w-BN (biaxially strained by +0.8% in the (10-10) plane) was studied in HSE06@PBE, where its calculated energy gap equals 6.5 eV. Measurements on unstrained BN (phase not stated) find a band gap of 6.4 eV (300 K, indirect).
Within MEAM (force field), CoFeNi2 (space group #25) (uniaxial strain ε = -0.5% along [001]) is found to have a V/N of 11 Å³/atom.
Within GGA-PBE, CrMo3N4 (space group #187) (biaxially strained by +1.6% in the (0001) plane) is found to have a V/N of 10 Å³/atom.
Co2Fe3Ni (space group #10) (biaxially strained by -1% in the (100) plane) was studied in GGA-PBE, where its electronic DOS in a window of about ±0.4 eV centered on the Fermi energy equals 0.884 states/eV per atom, its near-E_F spin polarization equals -65.14 %, its largest on-site spin moment equals 2.741 Bohr magnetons, its E_strain equals 2.746 meV per atom and its mean in-plane stress (negative in compression) equals -3.604 GPa.